First-principles data

At the r²SCAN level, monoclinic GaAlO3 (C2/m) shows a V/N of 9.8 Å^3/atom.
At the PBEsol level, the (3 1 0) face of Bi4Ba3O12 (No. 204) shows a surface energy σ of 0.76 J m⁻².